Calculated properties

- Sr5Ti4O13 in the Ruddlesden-Popper structure with 2 substitutional Sn on the Ti sublattice per 2-formula-unit cell, lowest arrangement found, stress-free, space group Aea2, the ideal Ruddlesden-Popper cell's axes a ≤ b: r2SCAN+rVV10 (remark: this method missed its lab check; functionals disagree on whether it's polar; its symmetry isn't settled) soft-mode frequency along a 15 cm-1, soft-mode frequency along b 15 cm-1, soft-mode frequency along c 181 cm-1, soft-mode share of the ionic permittivity along a 0.52, soft-mode share of the ionic permittivity along b 0.52, soft-mode share of the ionic permittivity along c 0.11
- clean (111) surface of copper, surface Cu atom (bonded to 9 Cu, and to N and Co of the adsorbate; 0.1 Å below the adsorbate-free surface's top heavy atom) beside intact adsorbed Co(CO)3(NO), adsorbed at a surface density of 1.14 × 10¹⁴ per cm²: r2SCAN on r2SCAN+rVV10 geometries Bader charge of Cu (ground state) 0.11 e, Bader charge of Cu (with the core hole, counting its charge) 0.58 e
- Al vacancy near the interface of a SiO2 layer on the polar faces of Al0.25Ga0.75N, 3.9 Å into the Al0.25Ga0.75N from interface 2, the N face, (000-1), of Al0.25Ga0.75N against SiO2, at a site bonded to 4 N, Fermi level at the VBM of Al0.25Ga0.75N, against fcc Al: HISS (remark: one site in one model; a hybrid's energy for a metal is a doubtful reference; not checked against measurements) formation energy (charge 0) 9.75 eV, formation energy (charge -1) 11.88 eV
- amorphous ternary oxide containing indium and gallium in a mole ratio of 1 to 5, O atom (bonded to 3 Ga; 2.33 Å from the defect) at an O vacancy holding one H (charge -1; as H on metal; the missing O was bonded to 4 Ga; nearest metals Ga at 1.4 Å, Ga at 1.8 Å, Ga at 2.3 Å, Ga at 2.5 Å and Ga at 3.3 Å): r2SCAN meta-GGA (remark: such values missed their lab check; a learned potential made the glass; it may ionize in a larger cell; metals trap two of the electrons, and in HSE06 such forms are almost never as stable as charge +1; the sign means little, as η is near 1) quadrupole coupling C_Q of ¹⁷O -5.47 MHz, field-gradient asymmetry η 0.95
- regular Hf–O bond, near-interface, HfO2 on Ge(001), 1.8 Å into the amorphous HfO2 from interface 1, the upper (001) face of Ge against HfO2, total charge 0, reaction: among the atoms of Hf-O + H2O, a step that breaks Ge-Ge, O-Hf, O-Hf, Hf-O and O-H and forms Ge-O, Hf-O, Hf-O and O-H: HSE06 hybrid DFT (remark: one path at one site in one model; a more direct path may be much lower; an end point may not be fully relaxed; the path dips below its start; not checked against measurements) forward barrier 1.51 eV
- In-Ga-Zn oxide (amorphous, 5:1:6 metal atomic ratio), O atom (bonded to 1 In and 3 Zn; to 2 In and 2 Zn without the defect; 1.55 Å from the defect) at an O vacancy with one H 3.3 Å away (charge -1; as H on metal; the missing O was bonded to 2 In and 2 Zn; the metals nearest to the vacant site are In at 1.6 Å, Zn at 1.8 Å, Zn at 2.0 Å, Zn at 2.3 Å and Zn at 3.6 Å): LAK on r2SCAN geometries (remark: such values missed their lab check; a learned potential made the glass; it may ionize in a larger cell; metals trap two of the electrons, and in HSE06 such forms are almost never as stable as charge +1) quadrupole coupling C_Q of ¹⁷O -2.02 MHz
- dissociation of adsorbed HCl into Cl* and H* on Ru(0001) at a Cl precoverage of 6.9 nm⁻², simulation cell of 1.02 nm² in the surface plane: rev-vdW-DF2 (remark: this method missed its lab check on clean surfaces' barriers; an adsorbed state may be short-lived; the saddle is mainly another motion than the bond's breaking) activation barrier from the adsorbed reactant 0.25 eV
- zinc-blende ZnS (F-43m), H on S's site: G0W0@r2SCAN + r2SCAN relaxation energies (remark: the host's gap may be too narrow; not converged with the cell's size; not checked against measurements) transition level above valence band (+1/-1) 2.81 eV